Computed values

Q: What does rev-vdW-DF2 on r²SCAN+rVV10 geometries give for the reaction Si-O + HF → Si-F + H-O of one molecule with one Si-O bond in low-density a-SiO₂ (on average for 3 bonds taken as representative) (remark: barely checked against measurements; the glass is a bond-switching model; probably about 0.2 eV too low, to judge by coupled cluster on molecules; at some sites the attacked bond doesn't fully break)?
A: The TS energy (relative to the isolated molecule and bare glass) is 0.96 eV and the reaction barrier measured from the molecule's most stable state beside the bond is 1.23 eV.